Formula & Symmetry & Functional & Remark & Formation energy [eV/atom] \\
\hline
ordered Hg0.8Cd0.2Te & #44 & DFT (LDA) & - & -0.18 \\
CdPbSSe & #160 & DFT-PBEsol & - & -0.51 \\
ordered Si1.5Ge0.5C & #119 & DFT-PBEsol & doubtful: it includes the strain energy of another functional's geometry & 0.15 \\
BaCuOF & #129 & SevenNet-0 (machine-learned potential) & - & -2.01 \\
HfGeSi2O8 & #44 & DFT-PBEsol & - & -2.55 \\
Ti3Ta3C4Si2 & #156 & DFT-PBEsol & - & -0.78 \\
KSn2 & #227 & PBE+D3(BJ) & doubtful & -0.23 \\
ZrCo6Si2Ge4 & P-6m2 & MACE-MPA-0 (machine-learned potential) & - & -0.42 \\